1. monoclinic TaMoS2Se2 in No. 10, two-dimensional crystal, 1 layer: r²SCAN+D3(BJ) (remark: doubtful) work function 5.97 eV